Compound; Symmetry; Case; Theory; Remark; Result; experiment
Ag9In4; P-43m; neutral Ag interstitial, 52-atom cell, Ag-rich; DFT-LDA; doubtful: it includes the strain energy of another functional's geometry; E_form 0.60 eV; -
tetragonal ordered Ga0.4Al0.6Sb(100) surface; I-4m2, tetragonal; film 4.3 angstroms in thickness; HISS; -; EA 3.60 eV; -
tetragonal BeP2(001) surface; P41212, tetragonal; film 4.2 angstroms in thickness; hybrid DFT (HSE06); -; surface energy γ 0.80 J/m²; -
CaZn2Al2; P4/nmm; (110) surface, 4.1 Å film; hybrid DFT (HSE06); doubtful: it includes the strain energy of another functional's geometry; surface energy γ 1.00 J/m²; -
Mg2ZnAl3Sb3Te3; Cm; -; DFT (r2SCAN); -; average volume per atom 30.6 Å3/atom; -
zinc-blende InP; F-43m; Hf substituting for In, 1 in 16; hybrid DFT (HSE06); doubtful: it includes the strain energy of another functional's geometry; ΔE_sub 0.43 eV; -
VPd3; P63/mmc; In substituting for Pd, 1 in 18; hybrid DFT (HSE06); -; M_tot per cell 12.54 μB; -
tetragonal Rb2RuCl4Br2; I4/mmm, tetragonal; -; rMS-RPBEl; -; "electronic DOS in a window of about ±0.4 eV centered on the Fermi energy 0.367 states/eV per atom; spin polarization around the Fermi energy -98.64 %; highest spin magnetic moment among all atomic sites 1.497 μB"; -
rhombohedral Mo3S4; R-3, rhombohedral; O(S) center (4-fold site), site fraction 1/16; DFT (r2SCAN); -; "lattice parameter a 9.260 Å; c-axis length 10.82 Å; avg. dopant–NN distance (4 neighbors) 2.165 Å; ΔV_atom/V_atom -2.097 %"; -
MgPb3Sn2S6; P3m1; Ge substituting for Pb (site 1 of 3), 1 in 9; DFT (PBEsol); -; ΔE_sub 0.66 eV; -
rhombohedral ordered In0.5Al0.5Se; R3m, rhombohedral; -; DFT (r2SCAN); -; bulk modulus 49 GPa; -
hexagonal Mn2Ge; P63/mmc, hexagonal; As(Ge) center, 25% As-doped; HSE03; -; "electronic DOS in a window of about ±0.4 eV centered on the Fermi energy 0.617 states/eV per atom; spin polarization around the Fermi energy -48.90 %; M_tot per cell 33.47 μB; highest spin magnetic moment among all atomic sites 4.259 μB"; -
triclinic Sc3AuO6(100) surface; P-1, triclinic; film 9.6 angstroms in thickness; DFT (r2SCAN); -; computed smallest direct gap 2.469 eV; -
triclinic BiIn3Sb2Te9; P1, triclinic; neutral V(Te) center (site 3 of 9), relative to the pure elements, supercell of 30 atoms; OFR2; doubtful: it includes the strain energy of another functional's geometry; E_form 1.50 eV; -
orthorhombic La3Ni3Ge2(001) surface; Cmcm, orthorhombic; film 7.9 angstroms in thickness; HISS; doubtful: it includes the strain energy of another functional's geometry; surface energy γ 1.06 J/m²; -
TiNi4Au; F-43m; neutral Au vacancy, 24-atom cell, from the pure elements; DFT (r2SCAN); -; E_form 2.51 eV; -
pyrite-type CdSe2; -; -; mBJ; -; computed bandgap 1.54 eV; -
tetragonal Pt3In(100) surface; I4/mmm, tetragonal; film 4.1 angstroms in thickness; DFT (r2SCAN); -; computed bandgap 0.00 eV; bulk Pt3In (Cu3Au type, Pm-3m): band gap = 0 eV (a metal, no gap)
monoclinic LaRuSi2; P21/m, monoclinic; -; DFT (r2SCAN); -; electronic DOS in a window of about ±0.2 eV centered on the Fermi energy 0.387 states/eV per atom; -
orthorhombic Ta3Mo2Rh(010) surface; Cmmm, orthorhombic; film 20.1 angstroms in thickness; mBEEF; -; electronic DOS in a window of about ±0.2 eV centered on the Fermi energy 0.673 states/eV per atom; -
tetragonal Ti4WCo3(110) surface; P4/mmm, tetragonal; film 6.4 angstroms in thickness; DFT (PBEsol); -; work function Φ 4.41 eV; -
tetragonal Zn4S2SeTe; I-4, tetragonal; Sb(Se) center, site fraction 1/5; r2SCAN+rVV10; -; "M_tot per cell 1 μB; highest spin magnetic moment among all atomic sites 0.240 μB"; -
rutile (TiO2); -; Ce(Ti) center, site fraction 1/8; AM05; doubtful: it includes the strain energy of another functional's geometry; ΔE_sub -0.13 eV; -
rhombohedral In3Ga2As2Sb3(11-20) surface; R3m, rhombohedral; film 4.4 angstroms in thickness; hybrid DFT (HSE06); -; computed smallest direct gap 2.058 eV; -
trigonal HfP2O6F2; P-3m1, trigonal; -; r2SCAN+D3(BJ)-ATM; -; electron effective mass m* 0.97 m_e; -
LaTi2Rh2; I4/mmm; neutral Ti-on-La antisite, 25-atom cell; r2SCAN+SOC; doubtful: a missing or small moment may come from starting with too little spin, or none; electronic DOS in a window of about ±0.4 eV centered on the Fermi energy 0.949 states/eV per atom; -
orthorhombic LaInAl; Pnma, orthorhombic; neutral In(La) center, 24-site supercell; hybrid DFT (HSE06); -; electronic DOS in a window of about ±0.4 eV centered on the Fermi energy 0.513 states/eV per atom; -
rhombohedral Sc2SbS; R-3m, rhombohedral; Te(S) center, site fraction 1/7; DFT (r2SCAN); -; ΔE_sub 1.65 eV; -
trigonal Li2BaCaP2(11-20) surface; P-3m1, trigonal; film 4.4 angstroms in thickness; sX-LDA; -; computed bandgap 0.85 eV; -
rhombohedral Pt2Cu(0001) surface; R-3m, rhombohedral; film 13.2 angstroms in thickness; MEAM (force field); -; surface energy γ 1.22 J/m²; -
HfZr3S8; R-3m; sheet, 1 layer; HSE12; -; valence band maximum below the vacuum level 7.27 eV; -
Ru3PtNi3Ge4; P3m1; neutral Pt-on-Ni antisite (site 2 of 3), 33-atom cell, from the pure elements; r2SCAN+rVV10; -; E_form 0.33 eV; -